DFT results

Task: estimate the r²SCAN+rVV10 with HSE06 band edges result for P3221 SiO2(10-10) on P3121 AlPO4(10-10).
Answer: band offset VBM(SiO2) − VBM(AlPO4) -0.0373 eV and band offset CBM(SiO2) − CBM(AlPO4) -0.0141 eV

Q: What does r²SCAN with hybrid band edges give for amorphous AlInO3 on a GaN substrate (remark: a learned potential made the glass; this method failed a lab check: barrier for electrons)?
A: The band offset CBM(AlInO3) − CBM(GaN) is -0.414 eV.